DFT results

We ran DD-PBE0 on HSE06 geometries on substitutional Pd on the Hf site in baddeleyite-type HfO₂ (charge +2, spin 1, about C1 symmetry, nucleus: O with 3 Hf at 2.06 to 2.12 Å, 4.68 Å from the atom with the most spin) and found that its ¹⁷O A_iso is -6.26 MHz, its A_dip(¹⁷O) (A∥ = A_iso + 2A_dip) is -8.20 MHz, its ¹⁷O quadrupolar coupling constant CQ is -0.87 MHz and its site spin magnetisation (Voronoi-cell integration) is 0.097 electrons.
We ran hybrid DFT (HSE06) on substitutional Hg on the Al site in alpha-Al₂O₃ (charge +1, spin 1, about C3 symmetry, nucleus: O with 4 Al at 1.84 to 2.01 Å, 4.2 Å from the atom with the most spin, mean of 3 alike) and found that its ¹⁷O A_iso is -3.17 MHz, its A_dip(¹⁷O) (A∥ = A_iso + 2A_dip) is -1.96 MHz, its ¹⁷O quadrupolar coupling constant CQ is 2.13 MHz, its EFG asymmetry parameter η is 0.78, its site spin magnetisation (Voronoi-cell integration) is 0.021 electrons and its s contribution to the site's PAW-sphere spin magnetisation is 0.001 electrons.
When substitutional Nb on the Zr site next to interstitial F in monoclinic ZrO₂ (charge -2, spin 1, about C1 symmetry, nucleus: O with 2 Zr at 2.01 to 2.03 Å and 1 Nb at 2.10 Å, 2.1 Å from the atom with the most spin) is calculated with hybrid DFT (HSE06), the ¹⁷O A_iso is 3.44 MHz, the A_dip(¹⁷O) (A∥ = A_iso + 2A_dip) is 1.22 MHz, the site spin magnetisation (Voronoi-cell integration) is 0.061 electrons, the s contribution to the site's PAW-sphere spin magnetisation is -0.001 electrons and the p contribution to the site's PAW-sphere spin magnetisation is 0.005 electrons.